Computed values

orthorhombic BaCdSiS₄ (Ama2) / r2SCAN+rVV10 / formation energy: -1.36 eV/atom
orthorhombic ZnIn(AsO₄)F₂ (Pna2₁) / r2SCAN / calculated band gap: 3.09 eV
InGa3O6 (Cm) / HSE06 / formation energy: -1.86 eV/atom
trigonal WRe₃O (P3̄m1) / r2SCAN / volume: 14.1 Å³/atom
orthorhombic Ti₂ReSi₆ (C222) / r2SCAN / shear modulus: 151 GPa / Young's modulus: 355 GPa
Ag2Au4Bi (Cmcm) / r2SCAN / volume: 19.7 Å³/atom
MgNb4O10 (P1) / phonons at Γ and the response to a field (r2SCAN) / static permittivity, as AMSET was given it: 28.7 / polar phonon's effective energy: 69 meV
Li3ScTi4Co2Ni3Ge5 (C2), temperature: 600, bands: hse06, carriers: holes, doping: 21 / strained cells' levels (r2SCAN, without spin-orbit coupling) / holes' deformation potential: 1.3 eV
orthorhombic Zr₂MnNiPt₂Sb₃ (Imm2) / r2SCAN / shear modulus: 50 GPa / Young's modulus: 134 GPa
MoS4 (Cccm) / r2SCAN+rVV10 / formation energy: -0.33 eV/atom
CaZn2Al2Ge2 (P-3m1) / r2SCAN / formation energy: -0.32 eV/atom
monoclinic CaZnTaN₃(010) surface (Cc) / r2SCAN / surface energy: 1.55 J/m2